SnSi3C4 (P3m1), neutral Sn vacancy, 32-atom cell by PBE+D3(BJ) (remark: doubtful: the moment doesn't fit the electron count, so bands are partly filled on this k-mesh) => total magnetization of the cell 0.876 μB, maximum spin magnetic moment on a single atom 0.797 μB
LiAlO2 (P41212), Zn substituting for Li, 12.5% Zn by PBE (remark: doubtful) => total magnetization of the cell 0.217 μB, maximum spin magnetic moment on a single atom 0.021 μB
Ge1 N2 O1 Si1 (No. 8), neutral Ge vacancy, under -1.5% of biaxial strain in the (001) plane (on the ordered crystal's own axes), 35-atom cell by PBEsol+D3(BJ) => total magnetization of the cell 4 μB, maximum spin magnetic moment on a single atom 0.760 μB
α-Al$_2$S$_3$ (No. 169), P at the S position (site 2 of 3), 1 in 18 by PBE => total magnetization of the cell 1 μB, maximum spin magnetic moment on a single atom 0.314 μB
Al2 Ga1 N3 (No. 156), neutral Al vacancy (site 2 of 4), 48-atom cell by r²SCAN+D3(BJ) => total magnetization of the cell 3 μB, maximum spin magnetic moment on a single atom 0.514 μB
Al1 As2 Ga2 P1 (No. 119), neutral Ga vacancy, under +2% of biaxial strain in the (001) plane (on the ordered crystal's own axes), 30-atom cell by PBE => total magnetization of the cell 0.975 μB, maximum spin magnetic moment on a single atom 0.096 μB
La1 O3 Y1 (No. 10), neutral La vacancy, 30-atom cell by r2SCAN => total magnetization of the cell 1 μB, maximum spin magnetic moment on a single atom 0.392 μB
Ga3 In1 Se4 (No. 156), Pb at the Ga position (site 3 of 3), 1 in 12 by PBE+D3 (remark: doubtful: the moment doesn't fit the electron count, so bands are partly filled on this k-mesh) => total magnetization of the cell 0.556 μB, maximum spin magnetic moment on a single atom 0.111 μB
spinel MnIn$_2$O$_4$, neutral Mn-on-In antisite, 28-atom cell by MS2 => total magnetization of the cell 3.973 μB, maximum spin magnetic moment on a single atom 4.489 μB
ScInN2 (R-3m), neutral In vacancy, 28-atom cell by r2SCAN (remark: doubtful: the moment doesn't fit the electron count, so bands are partly filled on this k-mesh) => total magnetization of the cell 2.704 μB, maximum spin magnetic moment on a single atom 0.306 μB
S7 Se1 Sn4 (No. 156), As at the S position (site 3 of 7), 1 in 21 by r²SCAN+rVV10 => total magnetization of the cell 1 μB, maximum spin magnetic moment on a single atom 0.289 μB
Al3 O6 Sc1 (No. 8), neutral Al vacancy (site 2 of 3), 30-atom cell by r²SCAN+D3(BJ) => total magnetization of the cell 3 μB, maximum spin magnetic moment on a single atom 0.625 μB